First-principles data

With r2SCAN+rVV10, we obtain for C<sub>17</sub>H<sub>13</sub>ClN<sub>4</sub>O [P-1] a Cl NQCC (absolute value) of 69.0 MHz and a highest Cl NQR frequency of 34.6 MHz.
With r2SCAN, we obtain for CaLa2Ni6Pt3 [R-3m] a La NQCC (absolute value) of 15.8 MHz, a highest La NQR frequency of 3.38 MHz, a principal component of the electric field gradient at the nickel site of -1.88 ×10²¹ V/m², a η<sub>Q</sub>(Ni) of 0.87, a Ni NQCC (absolute value) of 7.36 MHz and a highest Ni NQR frequency of 4.12 MHz.